DFT results

[r2SCAN+rVV10] hydrogenated a-Si containing 10 atomic percent hydrogen (represented by H12Si108), reaction Si-H + H2 → Si-H + H2 of one molecule with one Si-H bond, at one 1.49 Å bond picked as typical, with the attacked Si bonded to 1 H and 3 Si, and the leaving H to 1 Si, in the product (remark: a learned potential made the glass): r(Si_attacked–H_mol) for the molecule's attacking atom = 1.49 Å
[r²SCAN] zinc blende gallium(III) arsenide, Cl_i: net atomic charge of Cl from Bader analysis, defect charge state +1 = -0.59 e, net atomic charge of Cl from Bader analysis, defect charge state -1 = -0.76 e
[transition-state theory on optB88-vdW//r2SCAN+rVV10] amorphous Al2O3 with 7.2 OH per nm², bis(ethylcyclopentadienyl)ruthenium adsorbed on a full inhibitor layer of (dimethylamino)trimethylsilane (bound by SiMe3(NMe2) + H* → SiC3H9* + C2H7N; 2.7 per nm²), less one molecule per cell,, 1.11 nm² cell (remark: not checked against measurements; one patch of a glass that a learned potential made; the slab has a lower form; with estimated vibrations): Arrhenius activation energy Ea,des for desorption of the intact molecule, T = 250 °C = 1.10 eV, common logarithm of k_des in s⁻¹ for the molecularly adsorbed species leaving intact at 150 °C = 5.1, common logarithm of k_des in s⁻¹ for the molecularly adsorbed species leaving intact at 250 °C = 7.6, common logarithm of k_des in s⁻¹ for the molecularly adsorbed species leaving intact at 350 °C = 9.3
[scalar-relativistic r2SCAN] two-atom system of uncharged Li and V in free space, lowest electronic state found: energy of the HOMO with the atoms 0.07 Å apart = -3.21 eV, energy of the HOMO with the atoms 0.1 Å apart = -3.34 eV, energy of the HOMO with the atoms 0.125 Å apart = -3.99 eV, energy of the HOMO with the atoms 0.15 Å apart = -3.38 eV, energy of the HOMO with the atoms 0.2 Å apart = -2.77 eV, energy of the HOMO with the atoms 0.25 Å apart = -2.57 eV
[transition-state theory on optB88-vdW//r2SCAN+rVV10] methylated amorphous SiO2 (a model of SiOCH), with 2.8 Si-CH3 and 1.4 OH per nm², RuO4 adsorbed on a full inhibitor layer of bis(dimethylamino)dimethylsilane (bound by SiMe2(NMe2)2 + H* → SiC4H12N* + C2H7N; 0.7 per nm²), 1.45 nm² cell (remark: not checked against measurements; one patch of a glass that a learned potential made; the slab may have a lower form; with estimated vibrations): Arrhenius activation energy Ea,des for desorption of the intact molecule, T = 250 °C = 0.50 eV, common logarithm of k_des in s⁻¹ for the molecularly adsorbed species leaving intact at 150 °C = 9.4, common logarithm of k_des in s⁻¹ for the molecularly adsorbed species leaving intact at 250 °C = 10.6, common logarithm of k_des in s⁻¹ for the molecularly adsorbed species leaving intact at 350 °C = 11.4
[RPBE//rev-vdW-DF2] adlayer of TiCp on Si-terminated C54-TiSi2(111), 1.82 nm² cell (remark: not checked against measurements; the surface itself rearranges; a forced packing, past saturation; the program warned about an electronic state): adlayer formation energy per adsorbate at 5.0/nm², with bulk Ti, gaseous CH4 and gaseous H2 as reference states = 6.40 eV
[optB88-vdW//rev-vdW-DF2] conversion of adsorbed Cp to adsorbed CHCHCHCHCH on Ir(111) (remark: not checked against measurements): ΔE_rxn (species adsorbed separately) = 0.15 eV
[RPBE//r2SCAN+rVV10] F-covered Nb(110) (7.3 F atoms per nm² on the terrace), etch step *NbOF + *F → NbOF2(g) (the Nb is an adatom, and takes F from the terrace), 1.23 nm² cell (remark: not checked against measurements; the open-shell product is less sure): maximum energy climb along the path through desorption, from any state to a later one = 2.60 eV
[r²SCAN] cubic Cu (copper) [Fm-3m, #225], Al_Cu at the (111) intrinsic stacking fault (remark: not checked against measurements): E_seg at the site nearest the fault plane, negative for binding = -0.064 eV
[r²SCAN] a-InGaZnO4 (low density, 5.24 g/cc), O atom (neighbours Ga at 1.82 Å (which has 4 O), Zn at 2.03 Å (3 O), In at 2.12 Å (5 O); 3.04 Å from the defect) at an O vacancy (charge +1; the missing O was bonded to 1 Ga and 2 Zn; nearest metals Ga at 1.5 Å, Zn at 1.8 Å, Zn at 2.1 Å, Zn at 3.4 Å and Ga at 3.6 Å) (remark: not checked against measurements; a learned potential made the glass; this form is never the stable one in HSE06): one-third of the trace of the ¹⁷O hyperfine tensor = -83.0 MHz, smallest-magnitude principal value of the ¹⁷O hyperfine tensor = -72.0 MHz, ¹⁷O hyperfine tensor eigenvalue of second-largest magnitude = -72.0 MHz, principal ¹⁷O hyperfine coupling constant of largest magnitude = -105 MHz
[r2SCAN+rVV10] w-Al0.67Sc0.33N:La with La at 8.33% of cation sites, (0001) film at 0% biaxial strain, one quasi-random Al28Sc16La4N48 cell (remark: not checked against measurements): a-axis lattice constant = 3.329 Å, c lattice parameter = 5.099 Å
[optB88-vdW//rev-vdW-DF2] HCO(ads) → CH(ads) + O(ads) on Ni-terminated δ-Ni2Si(100) (axes b < a < c) (remark: not checked against measurements): ΔE_rxn (species adsorbed separately) = -0.17 eV